{"compound": "Pr6Pd13Cd4", "space_group": "Im-3m", "method": "r²SCAN", "mean Bader charge (Pr) [e]": 1.54, "mean Bader charge (Pd) [e]": -0.73, "mean Bader charge (Cd) [e]": 0.05}
{"compound": "CaCuSn3", "space_group": "Cmmm", "method": "r²SCAN", "mean Bader charge (Ca) [e]": 1.40, "mean Bader charge (Cu) [e]": -0.42, "mean Bader charge (Sn) [e]": -0.33}
{"compound": "Te6O11Cl2", "space_group": "Cmcm", "method": "r²SCAN+rVV10", "mean Bader charge (Te) [e]": 2.46, "mean Bader charge (Cl) [e]": -0.67, "mean Bader charge (O) [e]": -1.22}
{"compound": "C18H18CoN4O6", "space_group": "P-1", "method": "r²SCAN+rVV10", "mean Bader charge (N) [e]": -1.33, "mean Bader charge (H) [e]": 0.25, "mean Bader charge (Co) [e]": 1.43, "mean Bader charge (C) [e]": 0.39, "mean Bader charge (O) [e]": -1.26}
{"compound": "Ti5Ga2As2", "space_group": "Cmce", "method": "r²SCAN", "mean Bader charge (Ti) [e]": 1.25, "mean Bader charge (Ga) [e]": -1.45, "mean Bader charge (As) [e]": -1.66}
{"compound": "C12H32CuLi2O18", "space_group": "P1", "method": "r²SCAN+rVV10", "mean Bader charge (Li) [e]": 0.90, "mean Bader charge (Cu) [e]": 1.18, "mean Bader charge (H) [e]": 0.37, "mean Bader charge (C) [e]": 0.58, "mean Bader charge (O) [e]": -1.22}
{"compound": "Ga7Al2", "space_group": "P-31m", "method": "r²SCAN", "mean Bader charge (Ga) [e]": -0.14, "mean Bader charge (Al) [e]": 0.49}
{"compound": "Ba3PbCl4F4", "space_group": "P4mm", "method": "r²SCAN", "mean Bader charge (Ba) [e]": 1.67, "mean Bader charge (Pb) [e]": 1.53, "mean Bader charge (Cl) [e]": -0.79, "mean Bader charge (F) [e]": -0.84}